- HfSiO₄ [Cmmm], (010) facet, 13.1 Å thick film: PBE ionization potential (IP) 7.15 eV
- ordered W₀.₅Mo₀.₅B₂ [R3m], nitrogen substitutional on boron (N(B)) (site 2 of 4), 1 of 16 replaced: LDA substitutional energy 1.71 eV
- Th₃Tl₅ [Cmcm]: r²SCAN lattice parameter a 10.38 Å, lattice constant b 8.386 Å, cell parameter along the c axis 10.48 Å
- zinc-blende GaAs [F-43m]: PBEsol B0 69 GPa; vs measured: bulk modulus = 75 GPa (cubic)
- ordered GaSe₀.₅S₀.₅ [P3m1], sheet, layer count 3: PBE+D3 (remark: doubtful) CBM effective mass 0.42 m_e
- TiNi3As4 [P-3m1], Ta substituting for Ti, 1 in 4: PET-OMat-S (machine-learned potential) substitutional energy 1.04 eV
- zinc-blende GaBi, (110) facet, 6.7 Å thick film: LDA workfunction 4.27 eV
- B2 RhAl: r²SCAN density of states N(E) averaged over approximately EF ± 0.4 eV 0.300 states/eV per atom, shear modulus (VRH average) 110.8 GPa, Hill-averaged Young's modulus 283.5 GPa, elastic stiffness coefficient c11 347.0 GPa, elastic stiffness coefficient c12 148.4 GPa, elastic stiffness coefficient c44 119.2 GPa
- ordered CdS₀.₂Se₀.₈ [R3m]: Stillinger-Weber (force field) (remark: without LO-TO splitting) highest optical phonon frequency at Γ 358 cm^-1
- BiSb₃SeTe₅ [Cm], (010) facet, 6.4 Å thick film: PBE+D4 (remark: doubtful: it includes the strain energy of another functional's geometry) γ_surf 0.54 J/m²
- GeTiSn₂O₈ [R3m]: HSE06 theoretical bandgap energy 4.31 eV
- Na₃LiAl₄O₈ [C2]: PBE theoretical bandgap energy 3.80 eV
- Ga6P2As3Sb [Cm]: LDA theoretical bandgap energy 0.00 eV
- W₄S₃O₅ [Cm], sheet, layer count 2: PBE+D3(BJ) CBM effective mass 0.39 m_e
- MnCoNi₂ [Pmmm], (110) facet, 8.3 Å thick film: PBE average distance from each atom to its closest neighbor 2.446 Å, slab thickness between the outermost nuclei 6.620 Å, shortest nearest-neighbor distance 2.417 Å
- Ta₅Nb [P2/m], (100) facet, 5.7 Å thick film: PBEsol density of states N(E) averaged over approximately EF ± 0.2 eV 1.130 states/eV per atom
- Al₅InP₄As₂ [Cm]: HSE06 (remark: doubtful: it includes the strain energy of another functional's geometry) ΔH_mix relative to In₃P₂As (Cm) and Al₃P₂As (Cm) 13.84 meV/atom
- GeSi3 [C2/m]: PBEsol atomic volume 20.8 Å³/atom
- BaCa₂Sb₂ [P-3m1], (11-20) facet, 10.2 Å thick film: LDA electron affinity (EA) 2.84 eV
- ordered Ge₁.₅Si₁.₅N₄ [C2], indium substitutional on silicon (In(Si)) (site 1 of 2), 1 of 6 replaced: PBEsol lattice parameter a 9.472 Å, lattice constant b 6.826 Å, cell parameter along the c axis 6.617 Å, average nearest-neighbor distance at the 4-coordinate dopant site 2.089 Å, relative change in mean atomic volume 4.474 %
- ordered Mg₀.₅Cd₀.₅Se [I-42d], (110) facet, 12.7 Å thick film: PBE ionization potential (IP) 6.05 eV
- zircon-type LuPO₄, (110) facet, 9.6 Å thick film: HSE06@PBE electron affinity (EA) 2.35 eV
- AlTaO4 [C2/m], N substituting for O (site 1 of 4), 1 in 24: SevenNet-0 (machine-learned potential) substitutional energy 4.77 eV
- LuSiGeNbO₈ [I-4m2]: r²SCAN elastic stiffness coefficient c33 447.5 GPa, elastic stiffness coefficient c44 95.90 GPa, highest phonon frequency at q = 0 for the cell used in the calculation 1043 cm^-1, ΔH_mix relative to LuSi₂NbO₈ (I-4m2) and LuGe₂NbO₈ (I-4m2) -3.441 meV/atom, Poisson's ratio (Hill) 0.304, polycrystalline longitudinal sound velocity 7.520 km/s
- In2NAs [P3m1], (11-20) surface, 7.7 Å film: PBEsol γ_surf 0.29 J/m²
- ordered Sn₀.₅Ge₀.₅ [P3m1], arsenic substitutional on germanium (As(Ge)) (site 2 of 3), 1 of 12 replaced: LDA density of states N(E) averaged over approximately EF ± 0.4 eV 0.169 states/eV per atom
- α-SnO [P4/nmm]: MACE-MPA-0 (machine-learned potential) (remark: doubtful: it includes the strain energy of another functional's geometry) formation energy per atom -1.40 eV/atom; vs measured: formation enthalpy = -285.8 kJ/mol (298 K)
- MoIrCuAl6 [I4mm], (100) surface, 8.0 Å film: r²SCAN γ_surf 1.42 J/m²
- SrAgNiAs₂ [I-4m2], neutral arsenic antisite on the silver site (As(Ag)), +2% biaxial strain in the (001) plane, 25-atom supercell: PBEsol density of states N(E) averaged over approximately EF ± 0.4 eV 0.432 states/eV per atom
- Cd2Mn3Te5 [R3m]: PBEsol (remark: not the ground state; doubtful: the gap is so narrow that the bands may be crossed or inverted) theoretical bandgap energy 0.05 eV
- ScNbB2 [Pmn21], (100) surface, 7.9 Å film: PBE average distance from each atom to its closest neighbor 2.063 Å, slab thickness between the outermost nuclei 6.693 Å, shortest nearest-neighbor distance 1.733 Å
- Ga₃Al₂P₃As₂ [Cm], germanium substitutional on aluminum (Ge(Al)) (next to 1 As and 3 P), 1 of 6 replaced: PET-OMat-S (machine-learned potential) substitutional energy 1.47 eV